| crystal | symmetry | case | theory | remark | electron band mass [m_0] |
|---|---|---|---|---|---|
| ordered Sb2Se0.5Te2.5 | P2/m | - | r²SCAN+D4 | doubtful: the gap is so narrow that the bands may be inverted | 0.10 |
| In2Ga2Se3Te | Pm | - | HISS | - | 0.15 |
| CaHgBr2 | R-3m | - | DFT (r2SCAN) | - | 0.57 |
| HfS2 | R-3m | free-standing 2D crystal, N = 2 layers | DFT (LDA) | - | 0.37 |
| ordered Al2Te1.5S1.5 | Cm | - | OFR2 | - | 0.50 |
| InGaAl3Sb5 | Cm | - | BEEF-vdW | doubtful | 0.05 |
| Ag2CdP2S6 | C2/c | free-standing 2D crystal, layer count 1 | HSE06+D3 | - | 0.22 |
| Pb2Sn2HgS5 | Cm | - | DFT (LDA) | - | 0.29 |
| CaMnCl6 | C2 | - | rVV10 | - | 1.57 |
| MgCuAgTiS4 | I-4 | - | mBJ | - | 1.23 |
| Sb2S2Te | R3m | - | HSE06+D3(BJ) | doubtful: the k-points may have missed a band edge, or a crossing of bands | 1.70 |
| Cs2LaBiSe4 | P2/m | - | hybrid DFT (HSE06) | - | 0.33 |
| Lu2MoO6 | I-42m | - | r²SCAN+rVV10 | - | 2.58 |
| LaMnSbO6 | P312 | - | vdW-DF-cx | - | 1.13 |
| CsTlCu2Cl4 | I222 | - | DFT-PBEsol | doubtful | 1.17 |
| ordered WTe1.5S0.5 | Cm | - | rVV10 | - | 0.51 |
| ordered GaSe0.25S0.75 | Cm | - | DFT (LDA) | doubtful | 0.37 |
| ordered Cs2As0.5P2.5 | Cm | - | PBEsol+D3(BJ) | - | 0.49 |
| Au3TaS4 | P-43m | - | EV93 | - | 0.28 |
| CaAg2Se2 | P-3m1 | - | DFT (r2SCAN) | - | 0.14 |
| Ga4Al2AsSb5 | C2 | - | DFT-PBEsol | - | 0.03 |
| KAuCl2 | C2/m | - | WC | - | 0.71 |
| Cd3Zn2S3Te2 | Cm | - | DFT-PBEsol | - | 0.09 |
| Be3HgTe4 | P-43m | - | DFT-PBEsol | - | 0.14 |